According to r2SCAN+D3(BJ), indium-site titanium (Ti_In) in CuAu-type copper indium disulfide (1/8 substitution) has a substitution energy of -1.3 eV.

At the DFT (PBEsol) level, Ti substituting for Zr in MgZrPtAg in F-43m (1 in 8) shows a substitution energy of 0.4 eV.

At the PET-OMat-S (machine-learned potential) level, nickel-site aluminum (Al_Ni) in LaRhNiP₂ in Cmme (1/6 substitution) shows a substitution energy of 1.5 eV.

According to r2SCAN+SOC, zirconium-site lead (Pb_Zr) (site 4 of 4) in Zr₅Te₆ in P-3m1 (1/15 substitution) (remark: doubtful: it includes the strain energy of another functional's geometry) has a substitution energy of 2.6 eV.

At the r2SCAN+rVV10 level, silicon-site indium (In_Si) in Hf₅Si₃ in P6₃/mcm (1/12 substitution) shows a substitution energy of 1.9 eV.

According to DFT (PBEsol), indium-site antimony (Sb_In) (site 3 of 3) in Pt₃In₂ in P6₃/mmc (1/16 substitution) has a substitution energy of 0.5 eV.

According to optB88-vdW, indium-site lead (Pb_In) (site 3 of 3) in YIn₆GaN₈ in P-42m (1/12 substitution) (remark: doubtful: it includes the strain energy of another functional's geometry) has a substitution energy of 1.7 eV.

According to r2SCAN+SOC, nitrogen-site hydrogen (H_N) in molybdenum mononitride (MoN) in P3m1 (1/18 substitution) (remark: doubtful: it includes the strain energy of another functional's geometry) has a substitution energy of 0.3 eV.